Crystal  Symmetry  Case  Theory  Remark  Result
ordered Bi2Te2Se0.5S0.5  P2/m  -  rVV10  -  min. optical phonon freq. at Γ (imag. as negative) 35.14 1/cm
Hg2AsI2  P-1  2 GPa  r²SCAN+D3(BJ)  -  length of lattice vector a 6.873 Å; b lattice parameter 7.255 Å; unit-cell parameter c 7.403 Å; density 7.859 g/cc; mean nearest-neighbour distance 2.595 Å; shortest I–neighbor distance in the first coordination shell 2.740 Å
AuRb3Br2  I4/mmm  -  PET-OMat-S (machine-learned potential)  -  B0 10 GPa
ZnAgGaPt  P4mm  -  DFT-r2SCAN  doubtful  average vF 9.227 10⁵ m/s
CuNb2  I4/mcm  -  HSE12  -  electronic density of states near the Fermi level (within about 0.2 eV) 0.495 states/eV per atom
Mn2LaSi2  I4/mmm  -  HISS  doubtful; without LO-TO splitting  maximum zone-center phonon frequency (no LO-TO splitting) 360 1/cm
Bi3Sr6IBr2  C2/m  ε_biax = +4.5% in the (001) plane  HLE17  -  computed band-gap energy 1.64 eV
La2PtS  R-3m  on the lattice of La2PtSe  DFT-r2SCAN  -  electronic density of states near the Fermi level (within about 0.2 eV) 0.671 states/eV per atom; average vF 2.533 10⁵ m/s
GeSb2SeTe3  R3m  -  DFT (LDA)  -  average volume per atom 28.0 Å3/atom
In3BN2P2  P3m1  -  DFT-r2SCAN  -  computed band-gap energy 0.00 eV
AlRu  P2/m  -  DFT-PBEsol  -  electronic density of states near the Fermi level (within about 0.2 eV) 0.583 states/eV per atom; free-carrier plasma energy averaged over all directions 3.589 eV; ρ0λ averaged over transport directions 14.79 10⁻¹⁶ Ω m²
TiZr2S2Se4  C2/m  +2.25% biaxial strain in the (010) plane, other dimensions held  r²SCAN+D3(BJ)  without LO-TO splitting  maximum zone-center phonon frequency (no LO-TO splitting) 314 1/cm
HgCa2Ge  Fm-3m  -  HISS+SOC  -  computed minimum direct energy gap 0.372 eV
GaCd2NaSe3S  Cm  -  DFT-r2SCAN  -  E_form -0.90 eV per atom
InLi3  Fm-3m  3 GPa  HSEsol  -  electronic density of states near the Fermi level (within about 0.2 eV) 0.319 states/eV per atom; average vF 10.22 10⁵ m/s
Ti3MoC3N  R3m  -  DFT-r2SCAN  -  electronic density of states near the Fermi level (within about 0.2 eV) 0.368 states/eV per atom